Computed values

Q: What does optB88-vdW//rev-vdW-DF2 give for the reaction Al(N(CH3)2)3Br* → Al(N(CH3)2)2Br* + N(CH3)2* on Al-terminated γ-TiAl(110) (remark: this method puts whole depositions too far uphill)?
A: The energy of reaction with all species adsorbed separately is -0.50 eV.